DFT-PBEsol predicts that a (010) film of Ba2GeSi (about 8 Å thick (on the ordered crystal's own axes), with Sb for the outermost Si) has a ⟨d$_{NN}$⟩ of 2.996 Å, a thickness between the outermost atoms of 5.497 Å and a d$_{NN}$ between a substituted site and the rest of the film of 2.675 Å.
DFT-HSE06 predicts that the γ-P$_{3}$N$_{5}$ (100) surface (5.2 Å film) has an E$_{vac}$ − E$_{VBM}$ of 6.79 eV.
DFT-PBEsol gives the TaAs (110) surface [I4$_{1}$md] (7.3 Å film) a vacuum work function of 4.29 eV.
r2SCAN+rVV10 gives an O$_\text{C}$ center (next to 2 Ta and 4 W) in TaW$_{3}$C$_{4}$ [Pmm2] (1 in 16) a density of states N(E) averaged over approximately E$_{F}$ ± 0.4 eV of 0.220 states/eV per atom.